| Compound | Space group | System | Method | Remark | Lower end of the stable charge-state range [e] |
|---|---|---|---|---|---|
| bixbyite Y$_{2}$O$_{3}$ | - | B$_{i}$ | DD-RSH-CAM | a lower state may be missing; the carriers may be the host's own; a charge may not be stable; a further charge may be stable; this method missed its lab check | -3 |
| monoclinic ZrO2 | P21/c | interstitial C | HSE | a lower state may be missing; a further charge may be stable; this method missed its lab check | -2 |
| ordered Mg$_{0.75}$Cd$_{0.25}$Te | P-43m | Ag$_{i}$, an ordered alloy | HSE | a lower state may be missing; the guest may have taken a host atom's site; this method missed its lab check | -1 |
| InAl3P4 | P-43m | interstitial N, an ordered alloy | DD-RSH-CAM | a lower state may be missing; this method missed its lab check | -1 |
| luzonite Ga$_{0.75}$Al$_{0.25}$As | P-43m | Zn$_{i}$, an ordered alloy | r2SCAN with HSE06 band edges | a further charge may be stable; a lower state may be missing; the guest may have taken a host atom's site | 0.00 |
| Dy2O3 | Ia-3 | Pd on Dy's site, on the 8a site with 6 O neighbours at a mean 2.28 Å | HSE | a further charge may be stable | -3 |
| ordered Mg$_{0.5}$Zn$_{0.5}$O | Pmc2$_{1}$ | Mn$_{Mg}$, an ordered alloy | DD-RSH-CAM | this method missed its lab check | 0.00 |
| ordered AlSb$_{0.75}$As$_{0.25}$ | P-43m | Rh$_{Al}$, an ordered alloy | DD-RSH-CAM | a charge may not be stable | -2 |